First-principles data

| formula | space group | system | theory | r2SCAN phonon-limited temperature coefficient of resistivity α at room temperature with any correction for spin-orbit coupling [% per K] |
|---|---|---|---|---|
| intermetallic LiCu2Sn | Pmmn | - | Ziman's formula (on r²SCAN's electron-phonon coupling, with PBEsol's spin-orbit correction) | 0.353 |
| intermetallic ScTi2Os3 | P4/mmm | spin-orbit: if heavy | Ziman's formula (on r²SCAN's electron-phonon coupling, with PBEsol's spin-orbit correction) | 0.381 |
| Sc2SbAs | R-3m | spin-orbit: if heavy | Ziman's formula (on r²SCAN's electron-phonon coupling, with PBEsol's spin-orbit correction) | 0.379 |
| HgIn2Te2 | P21/m | - | Ziman's formula (on r²SCAN's electron-phonon coupling, with PBEsol's spin-orbit correction) | 0.338 |
| intermetallic WMo | Cmmm | - | Ziman's formula (on r²SCAN's electron-phonon coupling, with PBEsol's spin-orbit correction) | 0.378 |
| intermetallic Mg4PtCu | I422 | spin-orbit: if heavy | Ziman's formula (on r²SCAN's electron-phonon coupling, with PBEsol's spin-orbit correction) | 0.365 |
| KIn5Te6 (potassium indium telluride) | P-3m1 | spin-orbit: if heavy | Ziman's formula (on r²SCAN's electron-phonon coupling, with PBEsol's spin-orbit correction) | 0.341 |
| intermetallic CsAu2Zn | R-3m | spin-orbit: if heavy | Ziman's formula (on r²SCAN's electron-phonon coupling, with PBEsol's spin-orbit correction) | 0.339 |
| Pt7Te2Se6 | P-3m1 | spin-orbit: if heavy | Ziman's formula (on r²SCAN's electron-phonon coupling, with PBEsol's spin-orbit correction) | 0.353 |
| Hf2B2N | R-3m | spin-orbit: if heavy | Ziman's formula (on r²SCAN's electron-phonon coupling, with PBEsol's spin-orbit correction) | 0.456 |
| LuScSbAs | R3m | spin-orbit: if heavy | Ziman's formula (on r²SCAN's electron-phonon coupling, with PBEsol's spin-orbit correction) | 0.369 |
| intermetallic ZrPdPt2 | P4/mmm | spin-orbit: if heavy | Ziman's formula (on r²SCAN's electron-phonon coupling, with PBEsol's spin-orbit correction) | 0.356 |